Computed values

We ran r2SCAN on TiMoCoAl (space group F-43m) (remark: doubtful) and found that its VRH shear modulus G is 56.93 GPa, its modulus of elasticity (Hill average) is 153.3 GPa, its elastic stiffness coefficient c$_{11}$ is 205.5 GPa, its elastic stiffness coefficient c$_{12}$ is 147.2 GPa, its elastic stiffness coefficient c$_{44}$ is 88.99 GPa and its Voigt-Reuss-Hill Poisson ratio ν$_{VRH}$ is 0.347. When Rh$_{2}$In$_{5}$ (space group C2/m, monoclinic) is calculated with PET-OMat-S (machine-learned potential), the VRH shear modulus G is 25.85 GPa, the modulus of elasticity (Hill average) is 70.37 GPa, the Voigt-Reuss-Hill Poisson ratio ν$_{VRH}$ is 0.361, the speed of sound (longitudinal, polycrystalline) is 3.683 km s⁻¹, the transverse wave speed c$_{T}$ in a polycrystalline solid is 1.718 km s⁻¹ and the Debye temperature from elastic constants is 208.3 K. We ran PET-OMat-S (machine-learned potential) on Ba$_{3}$CaZn$_{4}$Sn$_{4}$ (space group C2/m, monoclinic) and found that its VRH shear modulus G is 22.26 GPa, its modulus of elasticity (Hill average) is 54.81 GPa, its highest phonon frequency at q = 0 for the cell used in the calculation is 175.8 1/cm, its Voigt-Reuss-Hill Poisson ratio ν$_{VRH}$ is 0.231, its speed of sound (longitudinal, polycrystalline) is 3.449 km s⁻¹ and its transverse wave speed c$_{T}$ in a polycrystalline solid is 2.040 km s⁻¹. When TaPtCu$_{4}$ (space group F-43m, cubic) is calculated with PET-OMAD-S (machine-learned potential), the VRH shear modulus G is 93.95 GPa, the modulus of elasticity (Hill average) is 244.6 GPa, the elastic stiffness coefficient c$_{11}$ is 320.7 GPa, the elastic stiffness coefficient c$_{12}$ is 147.7 GPa, the elastic stiffness coefficient c$_{44}$ is 99.28 GPa and the Voigt-Reuss-Hill Poisson ratio ν$_{VRH}$ is 0.301. We ran PET-OMat-S+D3(BJ) (machine-learned potential) on YHfCoAs$_{2}$ (space group P6$_{3}$mc, hexagonal) and found that its VRH shear modulus G is 70.98 GPa, its modulus of elasticity (Hill average) is 178.6 GPa, its elastic stiffness coefficient c$_{11}$ is 224.4 GPa, its elastic stiffness coefficient c$_{12}$ is 105.9 GPa, its elastic stiffness coefficient c$_{13}$ is 68.96 GPa and its elastic stiffness coefficient c$_{33}$ is 185.2 GPa. We ran rVV10 on ZrSn$_{3}$S$_{8}$ (space group P3m1, trigonal) and found that its VRH shear modulus G is 20.56 GPa, its modulus of elasticity (Hill average) is 51.97 GPa, its elastic stiffness coefficient c$_{11}$ is 118.6 GPa and its elastic stiffness coefficient c$_{12}$ is 31.29 GPa. We ran PBEsol on MgVO3 (space group Cmcm) and found that its VRH shear modulus G is 34.61 GPa, its modulus of elasticity (Hill average) is 94.41 GPa, its largest local magnetic moment (spin contribution) is 0.754 μB and its Voigt-Reuss-Hill Poisson ratio ν$_{VRH}$ is 0.364. When CaS2 (space group Immm) is calculated with GAM, the VRH shear modulus G is 14.92 GPa, the modulus of elasticity (Hill average) is 40.23 GPa, the Voigt-Reuss-Hill Poisson ratio ν$_{VRH}$ is 0.348, the speed of sound (longitudinal, polycrystalline) is 5.181 km s⁻¹, the transverse wave speed c$_{T}$ in a polycrystalline solid is 2.502 km s⁻¹ and the Debye temperature from elastic constants is 289.5 K. We ran SevenNet-l3i5 (machine-learned potential) on Mg$_{5}$Pd$_{4}$Sn (space group P4/mmm, tetragonal) and found that its VRH shear modulus G is 14.00 GPa, its modulus of elasticity (Hill average) is 39.74 GPa, its elastic stiffness coefficient c$_{11}$ is 91.69 GPa, its elastic stiffness coefficient c$_{12}$ is 77.14 GPa, its elastic stiffness coefficient c$_{13}$ is 76.93 GPa and its elastic stiffness coefficient c$_{33}$ is 90.94 GPa. We ran PBEsol on KAlSe$_{2}$ (space group C2/c, monoclinic) and found that its VRH shear modulus G is 8.25 GPa, its modulus of elasticity (Hill average) is 21.27 GPa, its Voigt-Reuss-Hill Poisson ratio ν$_{VRH}$ is 0.289, its speed of sound (longitudinal, polycrystalline) is 2.947 km s⁻¹, its transverse wave speed c$_{T}$ in a polycrystalline solid is 1.606 km s⁻¹ and its Debye temperature from elastic constants is 173.5 K. We ran r2SCAN on GaAl$_{2}$NP$_{2}$ (space group Imm2, orthorhombic) and found that its VRH shear modulus G is 64.85 GPa, its modulus of elasticity (Hill average) is 162.4 GPa, its Voigt-Reuss-Hill Poisson ratio ν$_{VRH}$ is 0.252, its speed of sound (longitudinal, polycrystalline) is 7.712 km s⁻¹, its transverse wave speed c$_{T}$ in a polycrystalline solid is 4.438 km s⁻¹ and its Debye temperature from elastic constants is 573.1 K. When NiAgAl3 (space group R3m) is calculated with MACE-MPA-0 (machine-learned potential), the VRH shear modulus G is 31.75 GPa, the modulus of elasticity (Hill average) is 85.68 GPa, the elastic stiffness coefficient c$_{11}$ is 132.7 GPa, the elastic stiffness coefficient c$_{12}$ is 78.05 GPa, the elastic stiffness coefficient c$_{13}$ is 69.33 GPa and the elastic stiffness coefficient c$_{33}$ is 155.8 GPa. We ran SevenNet-l3i5 (machine-learned potential) on Hf$_{2}$Ni$_{2}$GaSb (space group I-42d, tetragonal) and found that its VRH shear modulus G is 39.06 GPa, its modulus of elasticity (Hill average) is 107.0 GPa, its elastic stiffness coefficient c$_{11}$ is 207.9 GPa, its elastic stiffness coefficient c$_{12}$ is 99.72 GPa, its elastic stiffness coefficient c$_{13}$ is 102.4 GPa and its elastic stiffness coefficient c$_{33}$ is 211.6 GPa. We ran PBEsol on BaTiV$_{2}$O$_{8}$ (space group P-3m1, trigonal) and found that its VRH shear modulus G is 33.64 GPa, its modulus of elasticity (Hill average) is 87.93 GPa, its elastic stiffness coefficient c$_{11}$ is 149.2 GPa, its elastic stiffness coefficient c$_{12}$ is 76.11 GPa and its elastic stiffness coefficient c$_{13}$ is 39.43 GPa. When LaRhSiN (space group P4/nmm, tetragonal) is calculated with SevenNet-l3i5 (machine-learned potential), the VRH shear modulus G is 40.74 GPa, the modulus of elasticity (Hill average) is 111.8 GPa, the elastic stiffness coefficient c$_{11}$ is 171.4 GPa, the elastic stiffness coefficient c$_{12}$ is 113.0 GPa, the elastic stiffness coefficient c$_{13}$ is 129.9 GPa and the elastic stiffness coefficient c$_{33}$ is 277.2 GPa. We ran PET-OMAD-S (machine-learned potential) on Ag$_{2}$Au$_{6}$Sn (space group Immm, orthorhombic) and found that its VRH shear modulus G is 19.56 GPa, its modulus of elasticity (Hill average) is 55.88 GPa, its highest phonon frequency at q = 0 for the cell used in the calculation is 138.9 1/cm, its mixing enthalpy with respect to I4/mmm Ag$_{8}$Sn and I4/mmm Au$_{8}$Sn is -26.74 meV atom⁻¹, its Voigt-Reuss-Hill Poisson ratio ν$_{VRH}$ is 0.428 and its speed of sound (longitudinal, polycrystalline) is 3.128 km s⁻¹.